Fe6Co2PdNi3 (P2/m), neutral Ni-on-Fe antisite (next to 2 Co, 4 Fe, 5 Ni and 1 Pd), 24-atom cell | DFT-PBEsol | average outward displacement of the defect's nearest neighbors: -0.013 angstrom | largest displacement of a host atom: 0.037 angstrom